Computed values

lone copper adatom at an A step on Cu(111) whose edge has cobalt in every second site
functional: transition-state theory on RPBE with PBEsol's prefactor
remark: the same calculation in r2SCAN+rVV10 missed its lab check on barriers; the added element's arrangement is assumed; the prefactor is assumed, and may be tenfold off
single-path rate of adatom descent at the step via atomic exchange at 25 °C: 1.8e+06 s⁻¹
single-path rate of adatom descent at the step via atomic exchange at 100 °C: 2.9e+07 s⁻¹
single-path rate of adatom descent at the step via atomic exchange at 250 °C: 7.1e+08 s⁻¹
single-path rate of adatom descent at the step via atomic exchange at 400 °C: 4.2e+09 s⁻¹